gas-phase reaction ScPhCl2 → ScCl2 + Ph / a collision-limit estimate on r²SCAN-D4//PBE0-D3(BJ) (remark: not checked against measurements) / log10 of an upper bound on the high-pressure rate constant in s⁻¹ (200 °C) -16.9 / log10 of an upper bound on the high-pressure rate constant in s⁻¹ (300 °C) -10.7 / log10 of an upper bound on the high-pressure rate constant in s⁻¹ (400 °C) -6.4
reaction Ni(CH2CHCH2)(CH2CCH2)* → Ni(CH2CHCH2)* + CH2CCH2* on Ni-terminated δ-Ni2Si(100) (axes b < a < c) / rev-vdW-DF2 (remark: this method puts whole depositions too far uphill) / reaction energy (each species adsorbed separately) 0.01 eV
one Na atom on free-standing monolayer h-BN with a Stone-Wales defect, where it lands from above / r²SCAN+rVV10 (remark: the atom heals the defect) / Bader charge of Na 0.11 e / Hirshfeld moment of Na 0.83 μB / net spin moment 1 μB / shortest Na-N distance 3.63 Å / shortest Na-B distance 3.86 Å
cyclo[C(CHCH3)CHCHCHCH]* on Si-terminated NiSi2(111) / r²SCAN+rVV10//rev-vdW-DF2 (remark: the same calculation in rev-vdW-DF2 missed its lab check on binding energies) / harmonic free energy of adsorption at 10 Pa (200 °C) -0.98 eV / harmonic free energy of adsorption at 10 Pa (300 °C) -0.68 eV / harmonic free energy of adsorption at 10 Pa (400 °C) -0.38 eV
face-centered cubic Li / HSE06 hybrid DFT (remark: not checked against measurements) / product ρλ of resistivity and mean free path (constant mean free path) 9.63 ×10⁻¹⁶ Ω m²
monoclinic HfO2 [#14], Ca-H pair (Ca(Hf)–H(i)), charge -1, C1 symmetry, local vibrational mode: the 2nd highest of 3, a bend or wag of H across its bond to O / r2SCAN meta-GGA / share of the mode's kinetic energy (on the defect's H) 0.97
As-substituted 2H-MoS2 (P63/mmc, 2.08% of S replaced, N_As = 7.7×10²⁰ cm⁻³), periodically doped bulk layered solid, neutral dopants, cell held at the pristine r2SCAN+rVV10 size and shape, no spin-orbit interaction / HSE06 on r²SCAN+rVV10 geometries (remark: this method missed its lab check) / optical effective mass (undoped host with as many holes in rigid bands) 0.802 m_e / unscreened plasma energy (undoped host with as many holes in rigid bands) 1.15 eV
O interstitial in amorphous In-Ga-Zn-O (In:Ga:Zn = 1:2:1), at a site where it rests at charge 0 as a peroxide ion, with O bonded to Zn at 2.00 Å, Zn at 2.03 Å, Zn at 2.14 Å, and O bonded to Ga at 2.03 Å / r2SCAN meta-GGA (remark: a learned potential made the glass; not checked against measurements, and a related check on crystals missed; the RPA puts such levels lower in energy; one site in one model) / transition level below conduction band (0/-2) 0.83 eV
4H-CSi [#186], substitutional Ag on the Si site (AgSi), most stable geometry for each charge state / DD-r²SCAN (remark: not checked against measurements) / relaxation volume (charge 0) 8.9 Å³ / slope of the formation energy with tensile biaxial strain in the (001) plane (charge 0) -234 meV/% / slope of the formation energy with tensile strain under uniaxial stress along [100] (charge 0) -93 meV/%
dried a-SiO2 slab with a free OH coverage of 1.4 nm⁻² and strained Si exposed at the surface, Cl atom (in Cl5Si2; bonded to Si; one of 5 alike) of reacted Si2Cl6 (split into Cl5Si2 (on O) and Cl (on Si)), surface coverage 0.69 nm⁻² / HSE06 ΔSCF on r²SCAN+rVV10 geometries (remark: its lab check passed, but had no case like this; one small patch, and a learned potential made the glass; the surface is metastable, as it has a lower form; other products may be lower) / core-level Cl 2p3/2 binding energy (from the vacuum level of the adsorbate-free surface, calibrated to one measured line) 205.89 eV
Ga adatom on a free-standing 1H-TaS2 monolayer containing a single top-layer S vacancy / rev-vdW-DF2 (remark: the same calculation in r2SCAN+rVV10 missed its lab check) / energy relative to the free atom (at the transition state for passing through) 0.76 eV / energy relative to bulk Ga (at the transition state for passing through) 3.42 eV / energy relative to an adatom on the pristine sheet (at the transition state for passing through) 4.00 eV
aqueous conversion of [Zn(HO2)2(H2O)3] (trigonal bipyramidal, singlet, ligand bound by 2 O, protonated at O ×2) to [Zn(HO2)2(H2O)2] (tetrahedral, singlet, ligand bound by 2 O, protonated at O ×2), balanced by liquid water; ligand, in any protonation state: peroxide / PBE0-D3(BJ)/SMD//B3LYP-D4 with no outer waters (remark: not checked against measurements) / standard Gibbs energy change at 25 °C -1.0 kJ/mol